Simulation summary

(111)-oriented MAB phase manganese aluminum boride surface [Cmmm, #65] | DFT-r2SCAN | specific surface energy 2.07 J m-2
Mg<sub>2</sub>PbGeP<sub>4</sub> [I-4, #82] | r2SCAN's bands fitted to HSE06's (with spin-orbit coupling) | band-gap energy of the bands employed, from HSE06 with spin-orbit coupling (SOC) 1.58 eV